Simulation summary

[PBE0-D3(BJ)//ωB97X-D3(BJ)] gas-phase oxidative addition Mo(EtCp)2 + H2 → MoH2(EtCp)2 (remark: the same calculation in ωB97M-V missed its lab check on transition metals' reaction enthalpies): ΔH of reaction at 298 K = -112.7 kJ/mol